First-principles data

We ran HSE06 on Ba2 O3 Zn1 [Imm2] and found that its calculated direct band gap is 2.89 eV.
When N35 Ti29 [I4/m] is calculated with r²SCAN, the formation energy is -1.8 eV/atom.
When Ac2 Co1 Si1 [P6_3/mmc] is calculated with r²SCAN+rVV10, the atomic volume is 30 Å3/atom.
When 2H-YCuO2 [P63/mmc] is calculated with r²SCAN, the VB1–VB2 splitting at the VBM is 0.00 eV.
When a (001) slab of copper aluminate (CuAl2O4) [P4_122] is calculated with r²SCAN+U, the γ_surf is 1.6 J/m2.
When the (211) surface of Zn4Be3Si3O12 [P-43n] is calculated with r²SCAN, the γ_surf is 0.8 J/m2.
When As2 K1 Ta1 [P-4m2] is calculated with HSE06, the calculated bandgap energy is 0.5 eV.
When Lu3 N4 Sc2 [R-3m] (without spin polarization) is calculated with r²SCAN, the modulus of rigidity is 85.5 GPa and the elastic modulus is 214 GPa.
When Al2Si2O7 [C2/c] is calculated with HSE06, the atomic volume is 11 Å3/atom.
We ran HSE06 on OsPt2Sb2As2Te2 [Pbca] and found that its calculated direct band gap is 0.67 eV and its calculated band gap including spin-orbit coupling is 0.33 eV.
We ran r²SCAN on a (01-12) slab of Cu2 Mg1 Ni3 [R3m] and found that its γ_surf is 1.8 J/m2.
When Re2Al [I4/mmm] is calculated with r²SCAN, the net spin moment is 0.0 μB/atom.
We ran HSE06 on Be2 In1 Li1 Te4 [Pc] and found that its calculated direct band gap is 2.12 eV, its crystallographic density D_x is 4.99 g cm⁻³ and its decomposition energy ΔE_d (compound minus competing phases) is 28 meV per atom.
We ran r²SCAN+rVV10 on As3 Cu1 Sn2 [Cmc2_1] and found that its net spin moment is 0.0 μB/atom.
When YSiBO5 [P3121] is calculated with r²SCAN, the formation energy is -3.2 eV/atom.
When NaCuZnSiS4 [I-4] is calculated with r²SCAN, the net spin moment is 0.0 μB/atom.